DFT results

Sc5Co4Pt (space group P4/mmm) | r2SCAN meta-GGA | unscreened Drude plasma energy: 4.53 eV | minimum unscreened plasma energy over polarizations: 4.24 eV | energy of the lowest-lying plasmon: 13.25 eV | solar energy absorption of an opaque layer: 48 % | visible light transmission (VLT) through a 10 nm film: 28 % | energy width ΔE of the hyperbolic window: 0.00 eV
Ca2ZrPt4Ga3 (space group P-4m2) | r2SCAN meta-GGA | unscreened Drude plasma energy: 2.82 eV | minimum unscreened plasma energy over polarizations: 1.90 eV | energy of the lowest-lying plasmon: 13.38 eV | −ε′/ε″ (633 nm): 0.32 | solar energy absorption of an opaque layer: 42 % | visible light transmission (VLT) through a 10 nm film: 30 %
CoGa2Al6 (space group P-62m) | r2SCAN meta-GGA | unscreened Drude plasma energy: 6.45 eV | minimum unscreened plasma energy over polarizations: 4.93 eV | energy of the lowest-lying plasmon: 16.39 eV | −ε′/ε″ (633 nm): 0.10 | solar energy absorption of an opaque layer: 32 % | visible light transmission (VLT) through a 10 nm film: 9 %
MgV4Rh5 (space group P4/mmm) | r2SCAN meta-GGA | unscreened Drude plasma energy: 4.62 eV | minimum unscreened plasma energy over polarizations: 3.66 eV | energy of the lowest-lying plasmon: 10.76 eV | −ε′/ε″ (633 nm): 0.07 | solar energy absorption of an opaque layer: 35 % | visible light transmission (VLT) through a 10 nm film: 12 %
Zr6RuTe2 (space group P-62m) | r2SCAN meta-GGA | unscreened Drude plasma energy: 3.52 eV | minimum unscreened plasma energy over polarizations: 2.14 eV | energy of the lowest-lying plasmon: 17.97 eV | solar energy absorption of an opaque layer: 42 % | visible light transmission (VLT) through a 10 nm film: 21 % | energy width ΔE of the hyperbolic window: 0.00 eV
Ba3MgIn2 (space group P4/mmm) | r2SCAN meta-GGA | unscreened Drude plasma energy: 3.43 eV | minimum unscreened plasma energy over polarizations: 2.84 eV | energy of the lowest-lying plasmon: 8.84 eV | −ε′/ε″ (633 nm): 0.65 | solar energy absorption of an opaque layer: 38 % | visible light transmission (VLT) through a 10 nm film: 39 %
CaMgRhIn3 (space group Pmma) | r2SCAN meta-GGA | unscreened Drude plasma energy: 3.89 eV | minimum unscreened plasma energy over polarizations: 3.18 eV | energy of the lowest-lying plasmon: 12.41 eV | −ε′/ε″ (633 nm): 0.02 | solar energy absorption of an opaque layer: 41 % | visible light transmission (VLT) through a 10 nm film: 18 %
Sc2Hf2Zr5 (space group C2/m) | r2SCAN meta-GGA | unscreened Drude plasma energy: 3.70 eV | minimum unscreened plasma energy over polarizations: 3.07 eV | energy of the lowest-lying plasmon: 15.84 eV | −ε′/ε″ (633 nm): 0.38 | solar energy absorption of an opaque layer: 37 % | visible light transmission (VLT) through a 10 nm film: 29 %